Calculated properties

Q: What does r2SCAN+rVV10 with HSE06 band edges give for P-4m2 AlInAs2(001) [zincblende (100)] on F-43m InAs(100), fit 4 (remark: not checked against measurements)?
A: The valence offset (film less substrate) is -0.21 eV and the conduction offset (film less substrate) is 0.90 eV.

Task: estimate the r2SCAN+rVV10 with HSE06 band edges result for Cmce Bi2TeO6(010) on I4/mmm Sr3Ti2O7(001).
Answer: valence offset (film less substrate) -0.33 eV and conduction offset (film less substrate) -0.81 eV

Task: estimate the r2SCAN+rVV10 with HSE06 band edges result for Pnma Bi2S3(100) on Fm-3m CeO2(110).
Answer: valence offset (film less substrate) 1.28 eV

Q: What does r2SCAN+rVV10 with HSE06 band edges give for α-Zn₂SiO₄ (213̄1) covered by orthorhombic PdP₂O₆ (210)?
A: The valence offset (film less substrate) is -0.07 eV and the conduction offset (film less substrate) is -0.97 eV.

Task: estimate the r2SCAN+rVV10 with HSE06 band edges result for I4/mmm Ca4Bi2O(001) on F-43m AlP(100).
Answer: valence offset (film less substrate) 1.47 eV and conduction offset (film less substrate) 0.13 eV

Task: estimate the r2SCAN+rVV10 with HSE06 band edges result for half-Heusler LiAlSi (110) covered by tetragonal PtS (101).
Answer: valence offset (film less substrate) -0.82 eV and conduction offset (film less substrate) 0.28 eV

Task: estimate the r2SCAN+rVV10 result for tetragonal CuInS₂ (101) covered by tetragonal CuAlSe₂ (101) (remark: not checked against measurements).
Answer: valence offset (film less substrate) -0.02 eV and conduction offset (film less substrate) 1.15 eV

Task: estimate the r2SCAN+rVV10 with dielectric-dependent hybrid r2SCAN band edges result for chalcopyrite CuAlTe₂ (001) covered by cubic AlSb (100), fit 4 (remark: not checked against measurements).
Answer: valence offset (film less substrate) -0.11 eV and conduction offset (film less substrate) -0.67 eV